[DD-PBE0 on HSE06 geometries] α-Al2O3, C_O-Ge_Al complex, charge 0, spin 1/2, about C1 symmetry, nucleus: Al with 5 O at 1.88 to 2.03 Å and 1 C at 1.91 Å, 1.91 Å from the atom with the most spin: ²⁷Al quadrupolar coupling constant = -13.5 MHz, site spin magnetisation (Voronoi-cell integration) = 0.009 electrons
[r²SCAN on HSE06 geometries] 4H-SiC, C_Si-Ga_Si complex, 4H polytype, charge 0, spin 1/2, on the hexagonal site of Si and the quasi-cubic site of Si, about Cs symmetry, nucleus: C with 1 C at 1.68 Å and 3 Si at 1.93 Å, 2.59 Å from the atom with the most spin: site spin magnetisation (Voronoi-cell integration) = 0.047 electrons
[DD-PBE0 on HSE06 geometries] monoclinic ZrO2 in P2_1/c, C_O-Ti_Zr complex, defect charge -1, S = 1/2, O position (4 × Zr, d_avg = 2.21 Å), ~C1 point symmetry (remark: this charge is never the stable one): total carbon spin population = 0.70 electrons, total oxygen spin population = 0.20 electrons, total titanium spin population = -0.03 electrons, total zirconium spin population = 0.13 electrons
[r²SCAN+rVV10] Pr:HfO2 in the non-polar Pbcn phase, with Pr on 12.5% of cation sites and compensating V_O on 3.12% of O sites, zero stress, one Hf28Pr4O62 special quasirandom structure (SQS): cell volume normalised by the number of cation sites = 36.07 Å^3